1. KLiZnGeP<sub>4</sub> (space group I-4): r²SCAN net spin moment 0.00 μ_B/atom
2. intermetallic FeNi<sub>2</sub> (space group P2/m): r²SCAN V/N 10.9 A^3/atom
3. YTa<sub>26</sub>C<sub>27</sub> (yttrium tantalum carbide) (space group Fm-3m): r²SCAN modulus of elasticity in shear 225 GPa, E-modulus 549 GPa
4. intermetallic Ir<sub>4</sub>Zn<sub>3</sub>Ga (space group Im-3m): r²SCAN ΔE<sub>f</sub> -0.29 eV atom⁻¹